Computed values

| Crystal | System | Method | Remark | Result |
|---|---|---|---|---|
| F_O in a-InGaZnO4 (cooling rate 270 K/ps) | on a fourfold-coordinated O site with Zn (1.87, 1.98 Å) and In (2.08, 2.22 Å) neighbors in the defect-free host | HISS | a learned potential made the glass; not checked against measurements; one site in one model | Fermi level, counted upwards from the conduction band minimum, at which the ion takes two electrons and parts into a neutral O vacancy and a distant ion (charge +1) 0.50 eV |
| amorphous SiO2 with 4.1 OH per nm² | etch step (*O)2SiF(OH) + HF(g) + NH3(g) → (*O)2SiF2 + H2O(g) + NH3(g) (HF replacing OH, with NH3 as the proton's relay), at a site where one Si atom starts bonded to F at 1.59, O at 1.59, O at 1.61, O at 1.63 Å, 1.45 nm² cell | r²SCAN+rVV10 | one patch of a glass that a learned potential made; one site of one small amorphous model; the reference surface relaxed to a lower form; the surface is metastable, as it has a lower form | ZPE correction to the reaction energy (separated reactants → separated products) 0.01 eV |
| rutile (titania) | titanium-site molybdenum (MoTi), charge -1, spin 3/2, about D2h symmetry, nucleus: Ti with 6 O at 1.90 to 2.01 Å, 2.95 Å from the atom with the most spin, mean of 2 alike | r²SCAN on HSE06 geometries | not checked against measurements | ⁴⁷Ti quadrupolar coupling constant 21.5 MHz |
| diffusion of the pair of substitutional S and a vacancy on Si sites along the coincidence interface of tetragonal MoSi2(110) with Ru(0001) | domain matching at 7:19 surface unit cells, 4.2° twist, Ru carrying strains of 1.6% and 1.3% | RPBE | the same calculation in r2SCAN missed its lab check; an idealized interface | energy of the defect at the boundary minus that of the same defect in bulk MoSi2 -0.96 eV |
| unsupported (010) nanosheet comprising 6 cationic layers of orthorhombic Pca21-Hf0.5Zr0.5O2 | polar axis c, Hf and Zr in alternate planes, 2×1 cell, bare, doped with 2 La for Hf and 1 O vacancy per 53 Å² cell, dopants in the second cation layer | PBEsol on r²SCAN+rVV10 geometries | not checked against measurements; includes a move of the O vacancy to the surface | solution energy (hexagonal La2O3 consumed, monoclinic HfO2 formed) -0.021 eV per La; doping-induced change in the vacuum level difference (dopant-side surface minus opposite surface) -0.67 eV |
| an O vacancy near the interface of orthorhombic Hf0.5Zr0.5O2(100) on amorphous Al2O3 | 3.9 Å into the amorphous Al2O3 from interface 2, at a site bonded to 3 Al | TASK | one site in one model; a nearby site is lower; a lower state of another sort isn't counted; includes a wider rearrangement of the stack; not converged with the cell's size; a lower structure may be missing; the same calculation in HSE06 missed its lab check | Hubbard U of the defect level, U_eff, with q = +1 as the middle charge state -1.23 eV |
| the reaction Al(CH3)2Cl* → Al(CH3)Cl* + CH3* on Al-terminated RuAl(100) precovered with 3.1 (Cp) per nm² | 1.61 nm² cell | RPBE//rev-vdW-DF2 | the saddle has no imaginary mode on a rigid slab; it binds differently on the clean surface; the clean surface's cell may differ in width | ETS(covered) − ETS(clean), both relative to the gas phase 1.63 eV |
| Ga vacancy with added 3 H near the interface of pseudomorphic Al0.25Ga0.75N on GaN(0001) | 4.2 Å into the Al0.25Ga0.75N from interface 1, the Ga face, (0001), of GaN against Al0.25Ga0.75N | HSE06 | one site in one model; this method missed its lab check | +1/0 trap level above the GaN valence band edge 0.50 eV |
| adlayer of EtCp on Al-terminated Ni2Al3(10-11) | supercell area of 1.93 nm² | r²SCAN+rVV10//rev-vdW-DF2 | not checked against measurements | ΔEf per adsorbate at 0.5 nm^-2 vs. CH4(g) and H2(g), mean 6.18 eV; ΔEf per adsorbate at 1.0 nm^-2 vs. CH4(g) and H2(g), mean 6.26 eV; ΔEf per adsorbate at 1.6 nm^-2 vs. CH4(g) and H2(g), mean 6.36 eV; ΔEf per adsorbate at 2.1 nm^-2 vs. CH4(g) and H2(g), mean 6.42 eV; ΔEf per adsorbate at 2.6 nm^-2 vs. CH4(g) and H2(g), mean 6.56 eV; ΔEf per adsorbate at 3.1 nm^-2 vs. CH4(g) and H2(g), mean 6.77 eV |
| amorphous HfO2 on amorphous SiO2 | Si atom (bonded to 3 O at 1.67 to 1.70 Å and 1 Hf at 2.79 Å; 2.8 Å from the defect's centre; 0.9 Å into the amorphous SiO2 from the interface) at an O vacancy with added H (charge -1; 1.6 Å into the amorphous HfO2 from the interface) in a stack | r²SCAN ΔSCF on HSE06 geometries | atoms' shifts narrowly missed their lab check; one small model of the interface; includes a wider rearrangement of the stack; atoms move off their sites; the frozen core made Si's shifts 12% too large in test molecules | EB − ⟨EB⟩ for Si 2p (average taken inside the amorphous SiO2 without the defect) -2.10 eV |
| bare Mo(110) | band of the symmetric Mo-C stretch of C bonded to three Mo, O and W (mixed with the symmetric Mo-O stretch of O bonded to C and three Mo; the lower in wavenumber of 2 such; one mode per cell) at the reacting site after the step W(CO)6 → W(CO)5* + CO*, 1.1 nm² cell | rev-vdW-DF2 | such values missed their lab check in r2SCAN+rVV10; the product may have lower forms | harmonic wavenumber 297 1/cm |
| initially clean Ag(111) after adsorption of 13.9 F atoms per nm² | 0.86 nm² supercell | r²SCAN+rVV10 | a rebuilt layer, which a real surface needn't reach | broken back-bond count per simulation cell 29 |